Crystal	Case	Functional	Remark	Result
gaseous InF3(NHMe2)	name: (dimethylamine)trifluoroindium	G0W0@ωB97X-D3(BJ)//ωB97X-D3(BJ)	not checked against measurements	binding energy of occupied level 14 (counted from the highest, with levels of like energy grouped) 25.2 eV; binding energy of occupied level 15 (counted from the highest, with levels of like energy grouped) 25.2 eV; binding energy of occupied level 16 (counted from the highest, with levels of like energy grouped) 30.5 eV; binding energy of occupied level 17 (counted from the highest, with levels of like energy grouped) 34.5 eV
gaseous C7F8	name: octafluorotoluene	G0W0@ωB97X-D3(BJ)//ωB97X-D3(BJ)	not checked against measurements	binding energy of occupied level 14 (counted from the highest, with levels of like energy grouped) 20.4 eV; binding energy of occupied level 15 (counted from the highest, with levels of like energy grouped) 20.7 eV; binding energy of occupied level 16 (counted from the highest, with levels of like energy grouped) 20.8 eV; binding energy of occupied level 17 (counted from the highest, with levels of like energy grouped) 22.5 eV; binding energy of occupied level 18 (counted from the highest, with levels of like energy grouped) 22.6 eV; binding energy of occupied level 19 (counted from the highest, with levels of like energy grouped) 24.0 eV